Simulation summary

According to PBEsol ΔSCF on r²SCAN+rVV10 geometries, a surface Ru atom (bonded to 9 Ru, and to N of the adsorbate; 0.1 Å above the adsorbate-free surface's top heavy atom; one of 3 alike) beside intact adsorbed Ta(NtBu)(NEt2)3 on bare Ru(0001) (coverage 0.63 per nm²) (remark: its lab check passed, but had no case like this) has a Ru 3d5/2 BE (vs. EF, one-point calibration to experiment) of 279.83 eV and a XPS chemical shift of Ru 3d5/2 from the substrate component of -0.16 eV.